Simulation summary

Crystal & Space group & System & Theory & Remark & Result \\
\hline
Al$_{2}$ZnW & I$\bar{4}$m2 & (001) plane strained biaxially by +2% & PBEsol & - & volume 14.8 Å^3/atom \\
ZnCdMgO$_{3}$ & P$\bar{3}$m1 & - & r²SCAN+D4 & - & volume 10.6 Å^3/atom \\
ordered AlP$_{0.4}$As$_{0.6}$ & I$\bar{4}$m2 & (110) plane strained biaxially by +1% & LDA & - & ΔE vs. the undeformed cell 1.596 meV/atom; avg. in-plane stress (+ = tension) 1.183 GPa \\
BeCaPH & P3m1 & - & MACE-MPA-0 (machine-learned potential) & - & lowest zone-center optical phonon frequency (negative if imaginary) 199.8 cm-1 \\
Ag2MgGeS2Se2 & Fmm2 & - & HSE06 & - & heat of formation -0.58 eV/atom \\
CaLa2Li3 & P4/mmm & - & r2SCAN & without LO-TO splitting & ω$_{max}$(Γ) 301 cm-1 \\
Rb$_{2}$Ca$_{2}$SbBi & P4mm & - & PBEsol & - & polycrystalline shear modulus in the Voigt-Reuss-Hill approximation 9.48 GPa; E$_{Hill}$ 24.26 GPa; elastic tensor component C$_{11}$ 37.11 GPa; elastic tensor component C$_{12}$ 4.76 GPa; elastic tensor component C$_{13}$ 13.07 GPa \\
Al$_{4}$CuAg & P4/mmm & - & WC & - & electronic density of states near the Fermi level (within about 0.2 eV) 0.259 states/eV per atom \\
YIn2AlN4 & Pm & - & SevenNet-l3i5 (machine-learned potential) & without LO-TO splitting & ω$_{max}$(Γ) 667 cm-1 \\
AuCaBa$_{2}$ & P4/mmm & keeping the Ba$_{2}$SrAu lattice & r2SCAN & - & ρλ perpendicular to the c-axis 18.32 10⁻¹⁶ Ω m²; ρ$_{0λ}$ along c 26.10 10⁻¹⁶ Ω m² \\
NiIrY$_{2}$B$_{2}$N$_{2}$ & P$\bar{4}$m2 & - & HSE06 & doubtful: it includes the strain energy of another functional's geometry & heat of formation -1.25 eV/atom \\
Ir$_{2}$WTiY & I$\bar{4}$m2 & - & PBEsol & - & electronic density of states near the Fermi level (within about 0.2 eV) 0.651 states/eV per atom; polycrystalline shear modulus in the Voigt-Reuss-Hill approximation 59.81 GPa; E$_{Hill}$ 162.1 GPa; elastic tensor component C$_{11}$ 269.3 GPa; elastic tensor component C$_{12}$ 135.6 GPa; elastic tensor component C$_{13}$ 151.0 GPa \\